Calculations on the (100) surface of In₅Ir₂Ba (space group #71) (4.3 Å film) with HSE06 yield a computed band gap of 0.00 eV.